Computed values

When D024 TiPd3 in P63/mmc (r2SCAN structure) is calculated with LAK, the Fermi velocity averaged over the Fermi surface is 4.34 ×10⁵ m/s. We ran DFT (r2SCAN) on RbCu$_{4}$S$_{3}$ (rubidium copper sulfide) in P4/mmm, No. 123 (cell and coordinates from the r²SCAN meta-GGA) and found that its Fermi velocity averaged over the Fermi surface is 2.76 ×10⁵ m/s.